Crystal	Symmetry	Functional	V/N [Å³ per atom]
Sc3Pd2GaSn3	P-6	hybrid DFT (HSE06)	20.0